Calculated properties

At the r2SCAN+rVV10//rev-vdW-DF2 level, the reaction chd* → cyclo[CH2CHCHCHCHCH]* + H* on Ru(0001) precovered with 9.8 O per nm² (1.02 nm² cell, chd: 1,3-cyclohexadiene) (remark: the same calculation in rev-vdW-DF2 missed its lab check on clean surfaces' barriers; any barrier to entering the layer is left out) shows a transition-state energy relative to the gas-phase reactant of -1.67 eV. At the rev-vdW-DF2//r2SCAN+rVV10 level, the reaction [C4H10O3P]H* + MoCl5 → [C4H10O3P]MoCl4* + HCl at a full inhibitor layer of butylphosphonic acid (bound by BuPO3H2 → PC4H10O3* + ½ H2; 5.4 per nm²) on bare W(110) slab (1.48 nm² supercell) (remark: not checked against measurements; from a constrained structure, not a true saddle; the adsorbed precursor is ionized, so this holds only at about one per cell) shows an activation barrier from the adsorbed state of 2.81 eV. According to HISS, substitutional N on the O site in amorphous In-Ga-O (In:Ga = 1:1) (at an O site originally bonded to Ga at 1.82 Å, In at 2.03 Å, Ga at 2.11 Å, Fermi level at the conduction band minimum, against ½N2 and ½O2) (remark: a learned potential made the glass; not checked against measurements, and a related check on crystals missed; one site in one model; includes a lasting rearrangement of the glass) has an E_form, charge state -1 of 3.37 eV. According to PBE0-D3(BJ), the gas-phase reaction BMe2(vinyl) → BMe2 + vinyl (remark: not checked against measurements) has a bond-breaking enthalpy at 298 K of 462.1 kJ/mol and a ΔS(298 K, 1 bar) for the reaction of 181 J/(mol K).